Computed values

crystal  space group  method  remark  ΔE relative to I-4m2 [meV atom⁻¹]
SnSi$_{2}$ (tin silicide)  #225  r2SCAN  doubtful: it includes the strain energy of another functional's geometry  738.1
SiGe  P63/mmc  LDA (VWN)  doubtful: it includes the strain energy of another functional's geometry  49.25